First-principles data

| crystal | system | theory | remark | result |
|---|---|---|---|---|
| RuO4(ads) on clean Cu(111) | coverage 1.14 per nm², intact | rev-vdW-DF2 | - | shortest bond from adsorbate Ru to surface Cu 2.68 Å |
| RuCpEt(CO)2 adsorbed on bare Cu2O(111) | coverage 0.81 per nm², intact | r2SCAN+rVV10 | the surface is metastable, as it has a lower form | shortest bond from adsorbate Ru to surface Cu 2.58 Å; shortest bond from adsorbate C to surface Cu 2.00 Å; largest change in Ru-C bond length on adsorption 0.072 Å; largest change in C-O bond length on adsorption 0.012 Å; largest change in C-C bond length on adsorption 0.010 Å |